Computed values

DFT (PBEsol) run on α-tellurium dioxide (remark: doubtful) finished: mean distance to the nearest neighbour = 1.902 Å
r2SCAN meta-GGA run on Ti3Co2Cu3 (P-62m), (10-10) surface, 11.2 Å film finished: mean distance to the nearest neighbour = 2.421 Å, distance between the film's outermost nuclei = 9.735 Å, shortest distance between two atoms = 2.309 Å
DFT (PBEsol) run on PtFr2I6, (111)-oriented slab, around 13 Å in thickness, indices relative to the ordered structure's axes, outermost Fr exchanged for Cs finished: mean distance to the nearest neighbour = 2.956 Å, height between the outermost atoms = 9.665 Å, distance from a replaced site to the nearest atom of the rest of the film = 3.857 Å
r2SCAN meta-GGA run on Zn5Zr2Sc(100) slab (I4/mmm, No. 139), 11.1 Å thick finished: mean distance to the nearest neighbour = 2.717 Å, distance between the film's outermost nuclei = 9.330 Å, shortest distance between two atoms = 2.625 Å
r2SCAN meta-GGA run on Ta5Cu4Ge4 (I4/m), (101) surface, 10.3 Å film finished: mean distance to the nearest neighbour = 2.471 Å, distance between the film's outermost nuclei = 9.039 Å, shortest distance between two atoms = 2.326 Å
r2SCAN meta-GGA run on tantalum metal(001) slab (Im-3m, No. 229), 8.2 Å thick finished: mean distance to the nearest neighbour = 2.766 Å, distance between the film's outermost nuclei = 6.199 Å, shortest distance between two atoms = 2.739 Å
r2SCAN meta-GGA run on AgCuNiSn (Ama2), (100) surface, 8.7 Å film finished: mean distance to the nearest neighbour = 2.605 Å, distance between the film's outermost nuclei = 7.224 Å, shortest distance between two atoms = 2.534 Å
r2SCAN meta-GGA run on Ca8Ga2Si (C2/m), (110) surface, 9.9 Å film finished: mean distance to the nearest neighbour = 3.032 Å, distance between the film's outermost nuclei = 9.507 Å, shortest distance between two atoms = 2.969 Å
r2SCAN meta-GGA run on TaHf2VC4(11-20) slab (R-3m, No. 166), 7.9 Å thick finished: mean distance to the nearest neighbour = 2.107 Å, distance between the film's outermost nuclei = 6.379 Å, shortest distance between two atoms = 1.932 Å
r2SCAN meta-GGA run on Ga2CuAu3(010) slab (Pmmn, No. 59), 10.7 Å thick finished: mean distance to the nearest neighbour = 2.578 Å, distance between the film's outermost nuclei = 8.762 Å, shortest distance between two atoms = 2.516 Å
r2SCAN meta-GGA run on lithium ozonide(100) slab (Imm2, No. 44), 6.8 Å thick finished: mean distance to the nearest neighbour = 1.513 Å, distance between the film's outermost nuclei = 5.340 Å, shortest distance between two atoms = 1.338 Å
r2SCAN meta-GGA run on CuPd7P2(100) slab (I4/mmm, No. 139), 5.8 Å thick finished: mean distance to the nearest neighbour = 2.420 Å, distance between the film's outermost nuclei = 3.956 Å, shortest distance between two atoms = 2.318 Å